DFT results

NaAcOBr2 in P4/nmm / r²SCAN+rVV10 / Br 4p orbital occupancy per atom: 5.5 / occupied Br 4p band centre relative to the VBM: -1.16 eV